r²SCAN+rVV10 gives Ca3LaGaSb4 in P2_1/c, #14 a V/N of 30.9 Å³ per atom.
r²SCAN+rVV10 gives Rb2PbAc6SnTe6 in Fm-3m, #225 a mass density of 6.89 g/cm3, an E_compound − E_competing phases of 30 meV/atom, a cohesive energy E_c of 4.43 eV per atom and a N(E_F) of 0.04 per eV per atom.
HSE06 gives MoP2S2 in P6_3/mmc, #194 a theoretical bandgap of 1.11 eV.
r²SCAN+U+rVV10 gives SnMo2O6 in Pbcn, #60 a ΔE_f of -1.99 eV per atom.
r2SCAN gives Cd3IrO6 in P-31c, #163 a ΔE_f of -1.04 eV per atom.
r²SCAN+rVV10 predicts that BiTa2S7 in Pm, #6 has a maximum local magnetic moment of 0.06 μ_B, a magnetic polarization J of 0.00 T, an absolute value of the spin polarization at E_F of 2 % and an energy change from FM to the most stable non-FM ordering of 4 meV per magnetic atom.
a test of r²SCAN+U's magnetic order (no splitting calculated) gives MnSnO4 in P2_1/c, #14 an average altermagnetic splitting ⟨ΔE⟩ from HSE06 of 0.000 eV.
r²SCAN+rVV10 gives AsF in P-1 a V/N of 19.0 Å³ per atom.
r²SCAN+rVV10 predicts that Rb2(NH2)Cl in Pnma, #62 has a net spin moment of 0.00 μB/atom.
r2SCAN gives Al2MoO5 in P-1 a maximum local magnetic moment of 0.96 μ_B, a magnetic polarization J of 0.00 T and an energy change from FM to the most stable non-FM ordering of -123 meV per magnetic atom.
r2SCAN predicts that CaNiAu5As3 in P2_1/c, #14 has a mass density of 11.49 g/cm3, an E_compound − E_competing phases of 69 meV/atom, a cohesive energy E_c of 3.56 eV per atom and a N(E_F) of 0.29 per eV per atom.
r2SCAN gives the (10-15) surface of YPd4Ga3 in P63/mmc a surface energy σ of 1.21 J/m².
r2SCAN gives Sc2AlN3 in Pmn2_1, #31 (treated as non-magnetic) a ΔE_f of -1.95 eV per atom.
r2SCAN predicts that SrMn2As2 in P-3m1, #164 has a theoretical bandgap of 0.41 eV.
r2SCAN gives NaSrGeNbO6 in R3, #146 a V/N of 11.5 Å³ per atom.
r²SCAN+U predicts that CuMgV2O6 in P2_1/c, #14 has a V/N of 11.0 Å³ per atom.